Simulation summary

Task: estimate the B2GP-PLYP-D3(BJ)//ωB97X-D3(BJ) result for the gas-phase dissociative ionization e⁻ + MnCp(CO)(NH3) → Mn(CO)(NH3)⁺ + Cp + 2 e⁻ (remark: not checked against measurements; a ground state's spin is unsure; spin-contaminated).
Answer: thermodynamic threshold (T = 0 K) 8.63 eV

Task: estimate the r2SCAN meta-GGA result for an O atom (neighbours Zn at 1.89 Å (which has 4 O), In at 2.07 Å (5 O), In at 2.14 Å (5 O), In at 2.34 Å (4 O); 2.79 Å from the defect) at an O vacancy (charge 0; the missing O was bonded to 3 In; nearest metals In at 1.5 Å, In at 1.9 Å, In at 2.7 Å, In at 2.8 Å and Zn at 2.9 Å) in amorphous In-Zn-O with In:Zn = 5:1 (remark: such values missed their lab check; a learned potential made the glass).
Answer: ¹⁷O quadrupole coupling constant (C_Q) 3.43 MHz and electric field gradient asymmetry parameter 0.33

Task: estimate the HSE06 hybrid DFT result for a complex of lithium replacing magnesium and sodium replacing magnesium ($\mathrm{Li_{Mg}}$–$\mathrm{Na_{Mg}}$) in MgO in Fm$\bar{3}$m, cubic (charge -1, spin 1/2, about Cs symmetry, nucleus: Mg with 6 O at 2.03 to 2.14 Å, 2.03 Å from the atom with the most spin) (remark: HSE06, which gave the structure, may spread the hole too far).
Answer: ²⁵Mg quadrupolar coupling constant C$_{Q}$ 2.12 MHz, asymmetry parameter η 0.85, Voronoi atomic spin population ρ -0.004 electrons, l = 0 projected spin population in the atom's PAW sphere -0.002 electrons and p-projected spin magnetization within the atom's PAW sphere -0.001 electrons

Q: What does r2SCAN meta-GGA give for diffusion of the pair of substitutional S and a vacancy on Al sites along the Σ5 (310)[001] symmetric tilt grain boundary in θ-CuAl2 (remark: not checked against measurements; a path might leave an antisite behind)?
A: The migration barrier along [1$\bar{3}$0] is 2.49 eV, the excess migration barrier over bulk for the easiest direction is 0.61 eV and the migration barrier in the easiest direction minus the bulk's, plus the segregation energy is -1.01 eV.